| compound | space group | case | theory | remark | defect formation energy [eV] |
|---|---|---|---|---|---|
| RuPdZnGa | F-43m | neutral Ru-on-Zn antisite, 32-atom cell, from the pure elements | SG4 | doubtful: it includes the strain energy of another functional's geometry | 1.99 |